DFT results

Calculations on substitutional vanadium on the Hf site in HfN in Fm-3m with r2SCAN meta-GGA yield a Bader charge of V of 1.41 e, a magnetic moment of V of 1.98 μB, a relaxation volume of -3.1 Å³ and a shortest V-N distance of 2.25 Å.

With r2SCAN meta-GGA, we obtain for vanadium diffusion via vacancies in IrAl in Pm-3m (on the Ir sublattice, in a pair with one Ir vacancy) a Bader charge of V (at the transition state) of 0.52 e, a magnetic moment of V (at the transition state) of 2.22 μB, a relaxation volume (at the transition state) of 4.2 Å³, a shortest V-Al distance (at the transition state) of 2.61 Å and a shortest V-Ir distance (at the transition state) of 2.94 Å.

With r2SCAN+rVV10, we obtain for one V atom on suspended single-layer 1H-MoSe2 with a vacancy cluster of one Mo plus its six nearest-neighbour Se atoms (where the atom settles on the sheet) a Bader charge of V of 1.21 e, a Hirshfeld moment of V of 2.21 μB, a net spin moment of 5 μB, a shortest V-Se distance of 2.47 Å and a shortest V-Mo distance of 3.02 Å.

Calculations on an extra V atom in amorphous W50Si20N30 (relaxed from the largest voids, mean over sites) with r2SCAN meta-GGA (remark: a learned potential made the glass) yield a Bader charge of V (at rest) of 1.12 e, a Bader volume of V (at rest) of 9.2 Å³, a magnetic moment of V (at rest) of 0.1 μB and a distance from V to its nearest atom (at rest) of 1.96 Å.